DFT results

N12-SX run on C2 Mo1 Ti1 (101̄0) surface (R3̄m), 4.4-Å-thick slab (remark: doubtful: it includes the strain energy of another functional's geometry) finished: E_surf = 3.90 J/m²
vdW-DF2 run on Y6FeSn2 (P-62m), (10-10) surface, 7.0 Å film finished: density of electronic states g(E) within roughly 0.2 eV on either side of the Fermi level = 1.069 states/eV per atom, DOS spin polarization near EF = -0.92 %, largest atomic spin magnetic moment = 1.295 μB
DFT (PBEsol) run on Mg1 O8 Zn7 (I4̄2m), phosphorus atom occupying an oxygen lattice site (PO) (next to 4 Zn), on 1 of 16 sublattice sites (remark: doubtful) finished: M_tot per cell = 0.333 μB, largest atomic spin magnetic moment = 0.102 μB
PET-MAD-S 1.6 (machine-learned potential) run on La3In2Ge (P-3m1) finished: lowest optical-branch frequency at the BZ center (negative for an imaginary mode) = 33.79 cm^-1